Calculated properties

Within LAK on r²SCAN geometries, an In atom (neighbours O at 2.11, 2.15, 2.18, 2.26, 2.27 and 2.51 Å; nearest metal In at 3.16 Å; 5.72 Å from the defect) at an O vacancy holding one H (charge 0; as H on metal; the missing O was bonded to 1 Ga and 2 Zn; nearest metals Zn at 1.8 Å, Ga at 1.9 Å, Zn at 2.0 Å, Zn at 2.7 Å and Zn at 3.3 Å) in a-InGaZnO₄ (remark: not checked against measurements; a learned potential made the glass; it may ionize in a larger cell; the isotropic part lacks core polarization; this form is never the stable one in HSE06) is found to have an isotropic hyperfine constant A_iso of ¹¹⁵In of 22.5 MHz, a weakest principal hyperfine coupling to the indium-115 nucleus of 22.3 MHz, an intermediate-magnitude principal value of the ¹¹⁵In hyperfine tensor of 22.4 MHz and a ¹¹⁵In hyperfine coupling tensor principal component (largest in magnitude) of 22.8 MHz.
Within LAK on r²SCAN geometries, an O atom (neighbours Ga at 1.91 Å (which has 4 O), Zn at 2.02 Å (4 O), Zn at 2.15 Å (4 O), In at 2.18 Å (5 O); 2.38 Å from the defect) at an O vacancy (charge +2; the missing O was bonded to 1 In, 1 Ga and 2 Zn; nearest metals Ga at 2.1 Å, Zn at 2.4 Å, In at 2.6 Å, Zn at 2.8 Å and In at 3.1 Å) in amorphous In-Ga-Zn oxide (In:Ga:Zn = 2:1:2) (remark: such values missed their lab check; a learned potential made the glass; includes a lasting rearrangement of the glass) is found to have an electric quadrupole coupling constant C_Q of the O-17 nucleus of -1.93 MHz and a quadrupole asymmetry parameter η of 0.67.
An O atom (neighbours Ga at 1.89 Å (which has 4 O), Ga at 1.91 Å (5 O), Ga at 2.05 Å (5 O); 2.55 Å from the defect) at an O vacancy (charge +2; the missing O was bonded to 3 Ga and 1 Zn; nearest metals Ga at 1.9 Å, Ga at 2.3 Å, Zn at 2.5 Å, Ga at 2.8 Å and Ga at 3.0 Å) in amorphous Ga-Zn oxide (Ga:Zn = 5:1) was studied in LAK with a full core hole on r²SCAN geometries (remark: such values missed their lab check; a learned potential made the glass; includes a lasting rearrangement of the glass), where its defect-induced shift of the same atom's O K-edge onset equals 0.09 eV and its O K-edge XANES centroid shift (same atom, with defect minus without) equals -0.26 eV.
Within HSE06, Al on N's site in wurtzite AlN [P63mc] (net spin 1 μB at charge -1 and 0 μB at charge -2) (remark: such barriers missed their lab check, and real ones can be far lower) is found to have an electron capture barrier Eb (classical, CCD, initial charge state q = -1) of 0.03 eV and a Marcus activation energy for electron capture by the defect in charge state -1 of 0.03 eV.
the reaction NiCp(NO)* → Ni(cyclo[CCHCHCHCH])(NO)* + H* on Ni/Si-terminated NiSi(111) precovered with 2.6 H per nm² (1.16 nm² cell) was studied in harmonic transition-state theory on rev-vdW-DF2 (remark: this method missed its lab check on clean surfaces' barriers; the layer rearranges into a higher form than its reference, and a lower one may exist; may be too fast, as any rise to the separated fragments isn't counted), where its log10 of the forward rate constant in s⁻¹ at 200 °C equals -1.6, its log10 of the forward rate constant in s⁻¹ at 300 °C equals 1.0, its log10 of the forward rate constant in s⁻¹ at 400 °C equals 2.8 and its log₁₀ of the reaction probability per gas-surface collision at 300 °C, without blocking by the layer equals 0.0.
Within r2SCAN, an O atom (bonded to 3 Ga; 3.19 Å from the defect) at an O vacancy (charge 0; the missing O was bonded to 3 Ga; nearest metals Ga at 1.5 Å, Ga at 1.7 Å, Ga at 1.9 Å, Ga at 3.6 Å and Ga at 3.6 Å) in amorphous In-Ga oxide (In:Ga = 1:5) (remark: such values missed their lab check; a learned potential made the glass) is found to have an electric quadrupole coupling constant C_Q of the O-17 nucleus of 6.04 MHz and a quadrupole asymmetry parameter η of 0.08.
Vacancy-assisted Bi migration in hexagonal Hf (hafnium) [P6₃/mmc] (on the Hf sublattice, in a pair with one Hf vacancy) was studied in RPBE on r²SCAN geometries (remark: the same calculation in r2SCAN missed its lab check on differences between solutes), where its activation energy of diffusion with equilibrium vacancies equals 2.73 eV and its activation energy for diffusion with a frozen-in vacancy concentration equals 0.49 eV.
Within HSE06, B on Si's site next to Mg on Si's site in 4H-SiC [P63mc] (4H polytype, charge -2, spin 1/2, on the quasi-cubic site of Si and the quasi-cubic site of Si, about C1 symmetry, nucleus: Si with 4 C at 1.87 to 1.91 Å, 1.88 Å from the atom with the most spin) (remark: the isotropic part lacks core polarization) is found to have a ²⁹Si HFC Axx (principal value of smallest magnitude) of 28.3 MHz, a ²⁹Si A-tensor principal component of second-largest magnitude of 29.8 MHz and a largest-magnitude principal value of the ²⁹Si hyperfine tensor of 32.1 MHz.
Within HSE06, the (Ge(Zr) + Sc(Zr)) complex in baddeleyite (zirconium dioxide) (charge 0, spin 1/2, about C1 symmetry, nucleus: O with 3 Zr at 2.11 to 2.17 Å and 1 O at 2.16 Å, 2.16 Å from the atom with the most spin) (remark: a lower, rearranged state exists) is found to have a net p-electron spin within the atom's projector augmented-wave sphere of 0.364 electrons.
Within r2SCAN, a Ga atom (bonded to 4 O; 3.66 Å from the defect) at an O vacancy (charge +2; the missing O was bonded to 3 Ga; nearest metals Ga at 2.2 Å, Ga at 2.5 Å, Ga at 2.5 Å, Ga at 3.0 Å and Ga at 3.6 Å) in a-Ga₂O₃ (remark: such values missed their lab check; a learned potential made the glass; the sign means little, as η is near 1) is found to have a ⁷¹Ga QCC (C_Q) of -15.9 MHz and a quadrupole asymmetry parameter η of 0.96.
gaseous SCl3 (name: sulfur trichloride) was studied in binary-encounter-Bethe (BEB) theory on G0W0 levels//ωB97X-D3(BJ) (remark: not checked against measurements), where its incident electron energy at maximum ionization cross section equals 67 eV.
A Cl atom (bonded to 2 Hf of the surface) of reacted PCl3 (split into Cl2P (on Hf and O) and Cl (on Hf)) on HfO₂(-111) (monoclinic, clean surface) (surface concentration Γ = 0.76 nm⁻²) was studied in HSE06 ΔSCF on r²SCAN+rVV10 geometries (remark: not checked against measurements; other products may be lower), where its Cl 2p3/2 BE shift (reference: Cl attached to P in PCl₃ vapor) equals -2.89 eV.
As on Si's site next to Se on Si's site in diamond cubic Si [Fd-3m] (charge 0, spin 1/2, about C3v symmetry, nucleus: As with 3 Si at 2.38 Å, part of the defect, 4.05 Å from the atom with the most spin) was studied in PBEsol on HSE06 geometries (remark: probably depends on the cell's size), where its arsenic-75 quadrupolar coupling constant CQ equals -77.6 MHz and its Voronoi spin population of the atom equals 0.007 electrons.
The etch step (*O)3SiF + H(g) → (*O)2SiHF + *O• (H• breaking the Si-O back bond, from the Si side) on fluorine-covered α-cristobalite SiO₂(101) at 4.9 F atoms/nm² (1.63 nm² surface cell) was studied in rev-vdW-DF2//r²SCAN+rVV10 (remark: r2SCAN+rVV10 missed its lab check on barriers; a lower path may exist; semilocal DFT tends to lower or remove radicals' barriers; the saddle may be that of another motion), where its barrier height ΔE‡ above the adsorbed pre-reaction complex equals 1.70 eV and its overall activation barrier ΔE‡ (largest uphill difference between any state and a subsequent one) equals 1.70 eV.
monoclinic (P21/c) HfO2 with Er on 6.25% of the cation sites and compensating vacancies on 1.56% of the O sites (clamped to the polar phase's (001) plane at 0% biaxial strain, in its own lowest orientation, one quasi-random Hf30Er2O63 cell) was studied in r²SCAN+rVV10 (remark: not checked against measurements), where its energy referenced to the polar Pca21 film equals -26.1 meV per formula unit.
V_O defect in the interface region of a-ZrO₂ on a-SiO₂ (0.3 Å into the a-ZrO₂ from interface 1) was studied in r2SCAN (remark: one site in one model; a metastable level in HSE06; the same calculation in HSE06 missed its lab check), where its Et − Ev (+1/0), a-ZrO₂ equals 1.79 eV.
Pt(cod)* → Pt* + cod* on Pt(111) (cod: 1,5-cyclooctadiene) was studied in harmonic transition-state theory on r²SCAN+rVV10//rev-vdW-DF2 (remark: the same calculation in rev-vdW-DF2 missed its lab check on barriers; a much lower path may exist; DFT didn't follow the whole path), where its log10 of the forward rate constant in s⁻¹ at 200 °C equals -9.3, its log10 of the forward rate constant in s⁻¹ at 300 °C equals -5.7, its log10 of the forward rate constant in s⁻¹ at 400 °C equals -3.1 and its log10(k_rev/s⁻¹) at 300 °C, per site at unit coverages equals 3.1.
Within harmonic transition-state theory on optB88-vdW//rev-vdW-DF2, *SiClF → *SiCl + *F on the Co/Si-terminated CoSi₂(110) facet (remark: the same calculation in rev-vdW-DF2 missed its lab check on barriers) is found to have a log10 of the forward rate constant in s⁻¹ at 200 °C of 5.2, a log10 of the forward rate constant in s⁻¹ at 300 °C of 6.5, a log10 of the forward rate constant in s⁻¹ at 400 °C of 7.4 and a log10(k_rev/s⁻¹) at 300 °C, per site at unit coverages of 5.3.
fluorine incorporated in place of oxygen in an amorphous oxide of In, Ga and Zn in the atomic ratio 1:3:2 (3-fold O site, pre-defect bonds to Ga of 1.87/1.87/1.88 Å) was studied in HISS (remark: a learned potential made the glass; not checked against measurements; one site in one model; one of its charges may have a lower form), where its (+/-) defect level below the bottom of the conduction band equals -0.47 eV.
A Zn atom (bonded to 4 O at 1.91 to 2.11 Å) in a-GaZnO (Ga:Zn = 1:5) (quenched structure 7, no defects) was studied in r2SCAN (remark: such values missed their lab check; a learned potential made the glass), where its zinc-67 quadrupolar coupling C_Q equals 39.1 MHz and its quadrupole asymmetry parameter η equals 0.44.
Ni substituting for Al at the Σ5 (310)[001] symmetric tilt grain boundary in IrAl with the CsCl structure (A = 0.85 nm² per solute) was studied in r2SCAN (remark: not checked against measurements), where its Rice-Wang change in work of separation per solute atom, solute at its most stable site on either fracture surface (negative if embrittling) equals 0.97 eV, its solute-induced change in work of separation, with the solute at its most stable site on either fracture surface equals 0.18 J/m² and its energy to transfer the solute from a substitutional site in bulk IrAl to its most stable site on either fracture surface equals 0.69 eV.
Within ωB97M(2)//PBE0-D3(BJ), the gas-phase reaction CH3CH2N(CH3)CH3 → HN(CH3)2 + C2H4 (remark: not checked against measurements) is found to have a ΔrH(298 K) of 91.0 kJ/mol.
Within RPBE at r²SCAN's lattice, the (N(O) + V(O)) complex in ZnO (zinc oxide) (charge +2, Cs symmetry, local vibrational mode: the only one) (remark: its lab check passed, but had no case like this) is found to have a harmonic frequency ω of 670 cm⁻¹.
Within r²SCAN on r²SCAN+rVV10 geometries, a surface Ru atom (bonded to 9 Ru, and to 2 C of the adsorbate; 0.1 Å above the adsorbate-free surface's top heavy atom) beside intact adsorbed Mo(C6H6)2 on bare Ru(0001) surface (surface concentration Γ = 0.99 nm⁻²) (remark: partly dissociated, with a bond stretched by over 18%; at best metastable, as a reacted form is lower) is found to have a Q_Bader of Ru (ground state) of 0.09 e and a Bader charge on core-ionised Ru, counting the hole's positive charge of -0.21 e.